Computed values

Crystal & Symmetry & Case & Functional & Result & experiment \\
\hline
ordered In$_{0.75}$Ga$_{0.25}$N & Pm & +1.5% equibiaxial strain in (001), other strain components zero & DFT-LDA & elastic strain energy 6.001 meV per atom; average in-plane stress (tensile positive) 5.020 GPa & - \\
cubic PbF$_2$ & - & (111) biaxial strain, ε = -3% & GW (G0W0@PBE) & theoretical energy band gap 6.17 eV & unstrained PbF2 (CaF2 type, Fm-3m): band gap = 5.0 eV (approximate) \\